First-principles data

Q: What does HSE06 give for the Ta-Mo-Ni compound Ta2MoNi (P4/mmm)?
A: The elastic constant C13 is 137.0 GPa, the elastic constant C33 is 383.2 GPa, the elastic constant C44 is 50.30 GPa, the Poisson's ratio (Hill average) is 0.362, the longitudinal speed of sound in a polycrystal is 4.819 km/s and the transverse speed of sound in a polycrystal is 2.243 km/s.